r2SCAN+rVV10 predicts that the (100) surface of K2CdO2 (Pbcn) has an ionization potential of 3.02 eV.
r2SCAN+U+rVV10 gives a (100)-oriented surface of ordered Na0.4Li0.6FeO2 (Pmmn, no. 59) an ionization potential of 4.07 eV.
r2SCAN+rVV10 predicts that the (01-12) surface of AuCrS2 (R-3m) has an ionization potential of 5.69 eV.
DFT (r2SCAN) gives a (211)-oriented surface of samarium pyrogermanate (Fd-3m, no. 227) (remark: 4f levels left out) an ionization potential of 5.04 eV.
r2SCAN+rVV10 predicts that a (102)-oriented surface of Au3Ba10I17 (P21/m, no. 11) has an ionization potential of 4.89 eV.
DFT (r2SCAN) gives a (102)-oriented surface of barium uranate (Pbcm, no. 57) an ionization potential of 5.75 eV.
r2SCAN+rVV10 gives the (100) surface of CdBe4Te5 (Imm2) an ionization potential of 5.56 eV.
r2SCAN+rVV10 gives a (010)-oriented surface of AgGaMgSe3 (Cm, no. 8) an ionization potential of 5.86 eV.
r2SCAN+rVV10 gives a (10-10)-oriented surface of CN2Si2Zn (P63mc, no. 186) an ionization potential of 5.72 eV.
DFT (r2SCAN) gives a (001)-oriented surface of zinc chloride (P42/nmc, no. 137) an ionization potential of 8.07 eV.
DFT (r2SCAN) gives the (11-20) surface of Sc2CO (P-6m2) an ionization potential of 2.88 eV.
DFT (r2SCAN) predicts that the (110) surface of Na2HfTeO6 (P21/c) has an ionization potential of 5.69 eV.